Computed values

1. monoclinic Ta2PdSe2S4 (C2/m, monoclinic): DFT-HSE06 calculated energy gap including spin-orbit interaction 0.00 eV
2. trigonal Y2GaSiI2 (P3m1, trigonal): r2SCAN+rVV10 calculated energy gap including spin-orbit interaction 0.00 eV
3. monoclinic SrMg5Br12 (strontium magnesium bromide) (C2/m, monoclinic): DFT-HSE06 calculated energy gap including spin-orbit interaction 5.27 eV
4. rhombohedral CsUSeS (R3m, rhombohedral): r2SCAN+rVV10 calculated energy gap including spin-orbit interaction 0.00 eV